{"compound": "low quartz (silicon(IV) oxide)", "system": "sulfur atom occupying an oxygen lattice site neighboring a zirconium atom occupying a silicon lattice site, net magnetization 0 μB (q = 0), 1 μB (q = -1)", "method": "r2SCAN + one-dimensional multiphonon theory with HSE06 coupling", "remark": "depends on where the coupling is taken; such values missed their lab check badly, and real capture can be far faster", "electron trapping cross-section at 300 K, direct multiphonon mechanism, trap charge 0 before capture [cm²]": 5.4e-16}
{"compound": "O dangling bond (backed by one Hf) with added H near the interface of amorphous HfO2 on monolayer MoS2", "system": "2.0 Å from interface 1 on the amorphous HfO2 side", "method": "r2SCAN+rVV10", "remark": "one site in one model; shallow levels aren't counted; a lower structure may be missing", "most stable charge state from VBM to CBM of ML MoS2 [e]": 0.00}
{"compound": "regular As-As bond with an added H atom near the Al2O3/As-terminated In0.5Ga0.5As(001) interface", "system": "1.2 Å from interface 2 on the In0.5Ga0.5As side, bottom As-terminated In0.5Ga0.5As(001) surface in contact with Al2O3", "method": "HISS", "remark": "one site in one model; a lower state of another sort isn't counted; the passivant doesn't stay bonded at the defect; not checked against measurements", "binding energy (BE) relative to gas-phase atomic H (EF − E_VBM = 0 in In0.5Ga0.5As, positive means bound) [eV]": 3.20, "binding energy relative to an isolated H atom with the Fermi level at midgap of In0.5Ga0.5As (positive = bound) [eV]": 2.78}
{"compound": "conversion of [Ba(H2O)9]²⁺ to [BaCl(H2O)7]⁺ in water by uptake of one Cl⁻ ion and loss of 2 H2O", "method": "r2SCAN-D4/SMD//B3LYP-D4 with 12 explicit outer waters", "remark": "the same calculation in ωB97M-V/SMD missed its lab check; the method's mean absolute error on like measurements is 2.9 log units; a structure keeps a stray imaginary mode", "log10 K_assoc at T = 25 °C": -1.9}